First-principles data

orthorhombic Au2GaSn2 (0 1 0) surface (Cmc2_1), 13.0 Å film | PBEsol | calculated electronic band gap: 0.00 eV
NbNi3 (R-3m), (0001) surface, 12.8 Å film | r2SCAN | calculated electronic band gap: 0.00 eV
tetragonal Hf4ZnGa (P4/mcc) | r²SCAN+SOC | calculated electronic band gap: 0.00 eV
tetragonal TaPt (1 1 0) surface (P4/nmm), 14.2 Å film | HSE06 | calculated electronic band gap: 0.00 eV; vs measured: bulk TaPt (phase not stated): band gap 0 eV (a metal, no gap)
hexagonal SrPtGa (P-6m2) | optB88-vdW | calculated electronic band gap: 0.00 eV
Ta4Mo5 (I4/mmm), (110) surface, 13.6 Å film | HSE06 | calculated electronic band gap: 0.00 eV
tetragonal La3Pd2Si2N3 (1 0 0) surface (I4/mmm), 5.8 Å film | HSE06 | calculated electronic band gap: 0.00 eV
hexagonal NbCo2 (10-10) surface (P6_3/mmc), 12.2 Å film | HSE06 | calculated electronic band gap: 0.00 eV; vs measured: bulk NbCo2 (MgCu2 type, Fd-3m): band gap 0 eV (a metal, no gap)